Relaxed structures from a DFT study of Ru at the Σ7 (321)[-111] symmetric tilt grain boundary in fcc Cu

They can include metastable forms and reference structures, such as a clean host or a free molecule. Learned potentials proposed many of the starting structures, and made any amorphous part.

A bicrystal and its third vector (Cu199Ru, net moment 1.1 μB), relaxed in r2SCAN:
200
Lattice="8.2576 -3.8621 0.0093 8.2576 7.7243 0.0041 0.0224 -0.0111 24.4585" pbc="T T T"
Cu 5.23 -0.892 0.66
Cu 11.423 -0.895 0.674
Cu 9.357 2.967 0.666
Cu 15.551 2.972 0.674
Cu 3.296 0.562 1.049
Cu 7.423 4.427 1.048
Cu 9.488 0.56 1.064
Cu 13.617 4.429 1.059
Cu 9.49 -2.149 1.681
Cu 7.423 1.71 1.669
Cu 13.618 1.714 1.678
Cu 11.555 5.58 1.675
Cu 7.427 -0.766 1.849
Cu 5.364 3.097 1.845
Cu 9.492 6.963 1.845
Cu 11.558 3.102 1.855
Cu 7.428 -3.172 2.515
Cu 5.364 0.689 2.506
Cu 11.558 0.69 2.514
Cu 9.493 4.554 2.507
Cu 5.386 -1.774 3.021
Cu 3.322 2.087 3.012
Cu 9.513 2.087 3.021
Cu 7.449 5.949 3.013
Cu 3.287 -0.406 3.426
Cu 9.478 -0.409 3.437
Cu 7.414 3.454 3.421
Cu 13.609 3.455 3.433
Cu 1.235 0.926 3.955
Cu 7.427 0.923 3.966
Cu 5.363 4.787 3.955
Cu 11.559 4.788 3.967
Cu 7.438 -1.527 4.402
Cu 5.375 2.334 4.394
Cu 11.567 2.335 4.399
Cu 9.503 6.199 4.391
Cu 5.359 -0.14 4.902
Cu 11.549 -0.14 4.91
Cu 9.486 3.723 4.897
Cu 15.682 3.723 4.913
Cu 3.302 1.232 5.38
Cu 9.493 1.232 5.387
Cu 7.428 5.095 5.378
Cu 13.624 5.095 5.391
Cu 3.299 -1.252 5.827
Cu 9.488 -1.253 5.843
Cu 7.427 2.61 5.825
Cu 13.62 2.611 5.836
Cu 1.239 0.114 6.327
Cu 7.431 0.11 6.344
Cu 5.364 3.976 6.327
Cu 11.561 3.977 6.336
Cu 7.422 -2.355 6.828
Cu 5.358 1.503 6.815
Cu 11.554 1.508 6.823
Cu 9.489 5.368 6.812
Cu 5.367 -0.963 7.296
Cu 3.299 2.902 7.278
Cu 9.495 2.903 7.286
Cu 7.429 6.765 7.284
Cu 3.303 0.391 7.772
Cu 9.496 0.398 7.774
Cu 7.429 4.259 7.762
Cu 13.625 4.257 7.783
Cu 9.49 -2.098 8.214
Cu 7.423 1.773 8.197
Cu 13.618 1.769 8.213
Cu 11.556 5.629 8.207
Cu 5.369 3.138 8.729
Cu 11.562 3.141 8.736
Cu 9.495 6.994 8.73
Cu 7.437 -0.725 8.766
Cu 7.404 -3.164 9.284
Cu 5.339 0.701 9.269
Cu 11.538 0.707 9.273
Cu 9.463 4.563 9.263
Cu 5.382 -1.767 9.643
Cu 3.319 2.096 9.616
Cu 9.508 2.1 9.628
Cu 7.437 5.956 9.626
Cu 3.288 -0.502 10.149
Cu 9.504 -0.491 10.143
Cu 7.418 3.376 10.135
Cu 13.607 3.357 10.159
Cu 1.226 0.914 10.535
Cu 7.414 0.956 10.541
Cu 5.345 4.781 10.544
Cu 11.522 4.776 10.55
Cu 5.469 2.391 11.425
Cu 11.66 2.392 11.441
Cu 9.589 6.241 11.427
Ru 7.52 -1.464 11.485
Cu 5.279 -0.179 11.709
Cu 11.511 -0.185 11.712
Cu 15.622 3.646 11.72
Cu 9.431 3.66 11.704
Cu 3.31 1.239 11.809
Cu 9.52 1.219 11.819
Cu 7.446 5.072 11.819
Cu 13.595 5.071 11.83
Cu 0.985 0.887 12.893
Cu 7.182 0.861 12.898
Cu 5.116 4.729 12.897
Cu 11.292 4.733 12.906
Cu 2.933 -0.573 13.273
Cu 9.154 -0.564 13.315
Cu 7.061 3.271 13.284
Cu 13.243 3.273 13.295
Cu 4.998 -1.729 13.912
Cu 2.944 2.129 13.908
Cu 9.13 2.126 13.913
Cu 7.056 5.988 13.906
Cu 7.054 -3.118 14.076
Cu 4.995 0.746 14.088
Cu 11.195 0.744 14.109
Cu 9.112 4.599 14.088
Cu 7.068 -0.713 14.737
Cu 5.003 3.154 14.746
Cu 9.125 7.012 14.735
Cu 11.188 3.155 14.757
Cu 7.044 1.756 15.247
Cu 11.172 5.619 15.244
Cu 9.108 -2.109 15.26
Cu 13.238 1.758 15.261
Cu 2.946 0.384 15.653
Cu 9.144 0.393 15.682
Cu 7.075 4.25 15.668
Cu 13.269 4.251 15.669
Cu 5 -0.945 16.189
Cu 11.192 -0.943 16.203
Cu 9.129 2.919 16.195
Cu 15.322 2.922 16.198
Cu 7.053 -2.353 16.626
Cu 4.99 1.507 16.621
Cu 11.187 1.513 16.644
Cu 9.12 5.37 16.625
Cu 0.877 0.12 17.129
Cu 7.07 0.118 17.14
Cu 5.005 3.982 17.137
Cu 11.198 3.985 17.149
Cu 2.934 -1.251 17.613
Cu 9.126 -1.252 17.625
Cu 7.064 2.61 17.618
Cu 13.257 2.613 17.629
Cu 2.94 1.233 18.059
Cu 9.132 1.235 18.078
Cu 7.066 5.097 18.063
Cu 13.261 5.095 18.075
Cu 4.999 -0.133 18.561
Cu 11.191 -0.133 18.576
Cu 9.127 3.73 18.568
Cu 15.322 3.73 18.572
Cu 7.071 -1.526 19.06
Cu 5.009 2.337 19.051
Cu 11.2 2.338 19.066
Cu 9.135 6.2 19.05
Cu 9.131 -2.92 19.523
Cu 7.066 0.94 19.515
Cu 13.26 0.942 19.526
Cu 11.196 4.805 19.519
Cu 2.935 -0.414 20.002
Cu 9.127 -0.414 20.016
Cu 7.064 3.449 20.008
Cu 13.258 3.448 20.019
Cu 5.009 -1.787 20.445
Cu 2.945 2.073 20.435
Cu 7.072 5.937 20.44
Cu 9.137 2.074 20.453
Cu 7.064 -3.157 20.969
Cu 5 0.704 20.961
Cu 11.193 0.704 20.978
Cu 9.128 4.568 20.967
Cu 7.09 -0.722 21.515
Cu 5.026 3.139 21.505
Cu 11.219 3.141 21.518
Cu 9.153 7.004 21.503
Cu 9.12 -2.114 21.864
Cu 7.055 1.746 21.855
Cu 13.247 1.746 21.868
Cu 11.183 5.611 21.858
Cu 2.946 0.477 22.382
Cu 9.139 0.477 22.397
Cu 7.073 4.341 22.386
Cu 13.267 4.342 22.395
Cu 5.015 -0.94 22.772
Cu 11.208 -0.941 22.786
Cu 9.143 2.923 22.778
Cu 15.335 2.923 22.784
Cu 6.966 -2.405 23.649
Cu 4.901 1.454 23.645
Cu 9.027 5.32 23.646
Cu 11.093 1.455 23.664
Cu 0.927 0.17 23.926
Cu 7.122 0.171 23.941
Cu 5.057 4.032 23.935
Cu 11.248 4.033 23.944
Cu 2.914 -1.252 24.048
Cu 7.042 2.61 24.049
Cu 9.107 -1.254 24.06
Cu 13.236 2.613 24.06
